First-principles data

NbRuGe [P-6m2]; GGA-PBEsol; DOS within ~0.2 eV of E_F: 0.500 states/eV per atom; average band velocity magnitude at E_F: 5.659 10⁵ m/s; polycrystalline shear modulus in the Voigt-Reuss-Hill approximation: 93.60 GPa; E_VRH: 246.9 GPa; elastic stiffness constant C11: 410.2 GPa; elastic stiffness constant C12: 227.0 GPa
Mn2In3 [P4/m]; HISS (remark: not the ground state); magnetic moment: 1.75 μ_B/atom
UPt2Ge2 [P4/nmm]; MS-B86bl; DOS within ~0.2 eV of E_F: 1.235 states/eV per atom; spin polarization near the Fermi level: 57.93 %; largest atomic spin magnetic moment: 2.199 μ_B
TiCoCu [P4/nmm]; vdW-DF-cx; magnetic moment: 0.13 μ_B/atom
Ba5Hf4S13 [I4/mmm]; HSE06; calculated lowest direct band-gap energy E_dir: 1.750 eV
AlAgMo2O8 [P-3m1]; GGA-PBEsol (remark: without LO-TO splitting); highest optical phonon frequency at Γ: 978 cm⁻¹
NiPtAg4Cu10 [Pm], +1.5% [001] uniaxial strain; r²SCAN+SOC; DOS within ~0.4 eV of E_F: 0.376 states/eV per atom
BeHgPbSe4 [Ama2]; MS2; DOS within ~0.4 eV of E_F: 0.302 states/eV per atom